DFT results

Task: estimate the r2SCAN result for platinum on a lattice site (Pt(Al)) in Al (space group Fm-3m, No. 225) (remark: the same calculation in PBEsol missed its lab check).
Answer: isotropic principal value of the elastic dipole (positive if it expands the crystal) -2.8 eV

Q: What does B2GP-PLYP-D3(BJ)//ωB97X-D3(BJ) give for gaseous GeHBr3 (name: tribromogermane)?
A: The vertical ionization energy is 10.58 eV.

Q: What does r²SCAN on r²SCAN+rVV10 geometries give for reacted F2 (split into HF (with H from the slab, with no bond to the surface) and F (on N)) on (0001) face of beta-Si3N4 bearing 6.0 OH and 6.0 NH species per square nanometre (coverage 0.67 per nm²) (remark: the surface is metastable, as it has a lower form; other products may be lower)?
A: The shift of the vacuum level by the adsorbate (relative to the adsorbate-free surface) is 0.26 eV.

Task: estimate the r2SCAN result for an In atom (bonded to 5 O; 3.46 Å from the defect) at an O vacancy holding one H (charge +1; as H on metal; the missing O was bonded to 3 In and 1 Zn; nearest metals Zn at 1.8 Å, In at 2.2 Å, In at 2.3 Å, In at 2.5 Å and In at 3.6 Å) in amorphous In-Ga-Zn oxide (In:Ga:Zn = 5:1:3) (remark: such values missed their lab check, which had only other elements; a learned potential made the glass).
Answer: quadrupole coupling C_Q of ¹¹⁵In -327 MHz and field-gradient asymmetry η 0.39